First-principles data

| compound | symmetry | case | functional | remark | electron effective mass [m_e] |
|---|---|---|---|---|---|
| orthorhombic Sc2In2GaN5 | Immm | - | GGA-PBEsol | - | 0.14 |
| orthorhombic Pb2Cd6Se4Te3S | Fmm2 | - | GGA-PBEsol | - | 0.24 |
| monoclinic Fr2Tl3I5 | C2/m | - | HLE16 | doubtful | 1.31 |
| Cd2ZrO4 | P4322 | - | r²SCAN | - | 0.36 |
| Sc3AuO6 | P-1 | - | DFT-LDA | - | 1.66 |
| K2PbMo2O8 | R-3m | - | HSE | doubtful | 1.40 |
| monoclinic Cu2C2N2SeS | Pm | - | r²SCAN | - | 1.73 |
| double perovskite CaHe2ZrF6 | - | - | GGA-PBEsol | doubtful | 2.78 |
| tetragonal AcZn2VN4 | I-42m | - | r2SCAN+SOC | - | 0.92 |
| monoclinic MgAl2Se3S | Cm | - | r²SCAN | - | 0.25 |
| triclinic C3NH5Br | P-1 | freestanding sheet, 1 ML | r2SCAN+rVV10 | doubtful | 2.26 |
| monoclinic MgInSiN3 | Cc | - | DFT-LDA | - | 0.30 |